| Crystal | Symmetry | Theory | Result |
|---|---|---|---|
| tetragonal Fe3B | I-4 | r2SCAN | mean phonon frequency (Fe) 225 cm-1; mean phonon frequency (B) 468 cm-1 |
| monoclinic IrS<sub>4</sub> | #14 | r2SCAN+rVV10 | mean phonon frequency (Ir) 136 cm-1; mean phonon frequency (S) 285 cm-1 |
| AgCd2GaSe2S2 | Cm | r2SCAN+rVV10 | mean phonon frequency (Ag) 68 cm-1; mean phonon frequency (Cd) 102 cm-1; mean phonon frequency (Ga) 161 cm-1; mean phonon frequency (Se) 155 cm-1; mean phonon frequency (S) 240 cm-1 |
| triclinic BaAg<sub>2</sub>GeSe<sub>3</sub>S | #1 | r2SCAN+rVV10 | mean phonon frequency (Ag) 72 cm-1; mean phonon frequency (Ba) 80 cm-1; mean phonon frequency (Ge) 205 cm-1; mean phonon frequency (Se) 139 cm-1; mean phonon frequency (S) 226 cm-1 |
| hexagonal ordered InSe<sub>0.75</sub>S<sub>0.25</sub> | #186 | r2SCAN+rVV10 | mean phonon frequency (In) 119 cm-1; mean phonon frequency (Se) 144 cm-1; mean phonon frequency (S) 230 cm-1 |
| tetragonal C<sub>12</sub>H<sub>16</sub>AgBF<sub>4</sub>N<sub>4</sub>O<sub>2</sub> | #81 | r2SCAN+rVV10 | mean phonon frequency (F) 333 cm-1 |
| monoclinic Mn<sub>2</sub>TiS<sub>4</sub> | #12 | r2SCAN | mean phonon frequency (Mn) 148 cm-1; mean phonon frequency (Ti) 189 cm-1; mean phonon frequency (S) 235 cm-1 |
| orthorhombic NbNi<sub>3</sub> | #59 | r2SCAN | mean phonon frequency (Nb) 182 cm-1; mean phonon frequency (Ni) 198 cm-1 |
| Ta5AuS | F-43m | r2SCAN | mean phonon frequency (Ta) 134 cm-1; mean phonon frequency (Au) 116 cm-1; mean phonon frequency (S) 296 cm-1 |
| tetragonal LaNi<sub>2</sub>Si<sub>2</sub> | #139 | r2SCAN | mean phonon frequency (La) 121 cm-1; mean phonon frequency (Ni) 157 cm-1; mean phonon frequency (Si) 280 cm-1 |
| hexagonal MnMoSe<sub>4</sub> | #187 | r2SCAN+rVV10 | mean phonon frequency 188 cm-1; Debye temperature of the mean phonon frequency 361 K; widest phonon gap 10 cm-1; zero point energy 35.0 meV/atom; isochoric specific heat at 298 K 0.297 J/(g K) |
| triclinic Bi<sub>6</sub>RuO<sub>12</sub> | #2 | r2SCAN | mean phonon frequency 259 cm-1; Debye temperature of the mean phonon frequency 496 K; widest phonon gap 31 cm-1; zero point energy 48.1 meV/atom; isochoric specific heat at 298 K 0.261 J/(g K) |